* InGa2Al [Pmmm]: HSE12 theoretical E_gap 0.00 eV